La2Zn3Al5 (P-4m2) | DFT-r2SCAN | E_form: -0.46 eV/atom
FrH₂Cl (Pmmn) | r2SCAN+rVV10 | E_form: -1.09 eV/atom